Calculated properties

RPBE predicts that Al3Ru2 (I4/mmm, no. 139) (Os2Al3-type, (001)[010] shear, other stress components relaxed) (remark: the same calculation in r2SCAN missed its lab check) has a theoretical shear strength at the first true-stress peak of 14.4 GPa.
GGA-PBEsol gives zirconium monocarbide (ZrC) (Fm-3m, no. 225) (fully relaxed (111)[11-2] shear deformation) (remark: the same calculation in r2SCAN missed its lab check; in r2SCAN an instability sets in before the peak) a theoretical shear strength at the first true-stress peak of 50.9 GPa.
r²SCAN gives gallium antimonide (GaSb) (F-43m, no. 216) (fully relaxed (110)[001] shear deformation) (remark: this method missed its lab check) a theoretical shear strength at the first true-stress peak of 9.38 GPa and a τ_ideal/G of 0.217.